When CrMn$_2$S$_6$Tl$_2$ (C2/m) is calculated with r2SCAN+SOC, the magnetocrystalline anisotropy constant is 0.13 MJ/m³, the magnetocrystalline anisotropy energy is 0.063 meV per magnetic atom, the magnetocrystalline anisotropy field μ₀H_A is 0.66 T, the magnetic hardness parameter is 0.82, the BH_max limit is 47 kJ/m³ and the μ₀M_spin is 0.49 T.